Simulation summary

CuAl [C2/m], (310) facet, outer planes as cut: Al/Al/Al/Cu at depths of 0.0/0.1/0.2/0.5 Å, axes: 12.1 × 4.1 × 6.9 Å by r2SCAN+rVV10//rev-vdW-DF2 (remark: not checked against measurements) => work function Φ 4.56 eV
copper [Fm-3m], (650) facet, unreconstructed (110) vicinal by RPBE on rescaled PBEsol geometries (remark: not checked against measurements) => work function Φ 4.18 eV; vs measured: Cu (Fm-3m): work function 4.46 eV (mean of literature values, contact potential)
tantalum trialuminide [I4/mmm], (213) facet, outer planes as cut: Al/Al/Al/Ta at depths of 0.0/0.4/0.7/1.1 Å, axes: 3.8 × 3.8 × 8.6 Å by optB88-vdW//rev-vdW-DF2 (remark: not checked against measurements) => work function Φ 4.47 eV; vs measured: Al3Ta (phase not stated): work function 3 eV (1500 K, approximate)
cobalt metal [P6₃/mmc], cleavage along a (0001) plane doped with Zn at Co sites, Zn at the cleaved surface after relaxation, Zn areal density 4.78 nm⁻², i.e. 1 per 4 in-plane primitive cells, uncharged cell, interlayer spacing 1.98 Å at the cut by DFT-PBEsol => work function Φ (of the face with Zn) 4.95 eV